DFT results

[MACE-MPA-0 (machine-learned potential)] Pt2TiTeSe5 (Cm) (remark: doubtful: it relaxed to a cell whose proportions differ from the given one's by over 8%): volume = 24.7 A^3/atom
[HSE06] InGaPSb (P2221): calculated minimum vertical band gap = 0.496 eV
[PET-OMat-S (machine-learned potential)] ordered Zn0.875Hg0.125Se0.875Te0.125 (P3m1), ε_[0001] = +2%, uniaxial: E(ε) − E(0) = 2.656 meV atom⁻¹, uniaxial tensile stress (negative in compression) = 1.686 GPa
[HSE06] Ba2MgS2Br2 (I4/mmm), (001) in-plane biaxial strain of +2.4%: volume = 30.3 A^3/atom
[PBEsol] Co3Ge2Te2 (R-3m): formation energy from the elements = 0.11 eV/atom
[PBEsol] Mn2Fe3Co3 (R-3m) (remark: doubtful): density of states N(E) averaged over approximately EF ± 0.2 eV = 1.530 states/eV per atom, spin polarisation of the electronic states near the Fermi level = -4.34 %, maximum local spin moment = 1.701 μB
[HSE06] Pb3O2Br2 (C2/m) (remark: doubtful: it includes the strain energy of another functional's geometry): formation energy from the elements = -0.97 eV/atom [experiment: Pb3O2Br2 (Pnma): formation enthalpy = -1.0928 eV/atom]
[HSE06] Ni5In2Bi (I4/mmm): density of states N(E) averaged over approximately EF ± 0.2 eV = 0.351 states/eV per atom